DFT results

We ran PBEsol on rhombohedral ScKO2 (R-3m, rhombohedral) and found that its lattice parameter along the a axis is 3.206 angstrom, its c-axis lattice parameter is 18.20 angstrom, its crystal density is 3.568 g/cc, its mean NN distance is 2.281 angstrom, its minimum first-shell distance around O is 2.145 angstrom and its maximum first-shell O–neighbour separation r_max is 2.145 angstrom. In experiments on it, a = 3.22, c = 18.3 Å (α-NaFeO2 type, powder) and the density is 3.46 g/cm³ (α-NaFeO2 type, powder).
When triclinic SnMg4GeSi2N8 (P1, triclinic) (+2% uniaxial deformation along [001]) is calculated with PBEsol, the lattice parameter along the a axis is 5.129 angstrom, the lattice constant b is 5.429 angstrom, the c-axis lattice parameter is 6.770 angstrom, the crystal density is 4.024 g/cc, the mean NN distance is 1.872 angstrom and the minimum first-shell distance around N is 1.739 angstrom.
When monoclinic Fe8CoBa4O17 (C2, monoclinic) is calculated with PBE+U, the lattice parameter along the a axis is 10.90 angstrom, the lattice constant b is 6.282 angstrom, the c-axis lattice parameter is 12.18 angstrom and the angle between the a and c axes of the conventional cell is 98.00 deg.
When Li2ScFeF7 (Imma) is calculated with PBE+U, the lattice parameter along the a axis is 7.613 angstrom, the lattice constant b is 10.68 angstrom and the c-axis lattice parameter is 7.125 angstrom.